Calculated properties

Q: What does HSE06 give for the complex formed by a vacancy on the O sublattice and In incorporated on the Hf sublattice in m-HfO$_{2}$ (charge 0, spin 1/2, on the O site with 3 Hf at a mean 2.08 Å, about C1 symmetry) (remark: this charge is never the stable one)?
A: The net spin on all the Hf atoms is 0.26 electrons, the net spin on all the In atoms is 0.33 electrons and the net spin on all the O atoms is 0.41 electrons.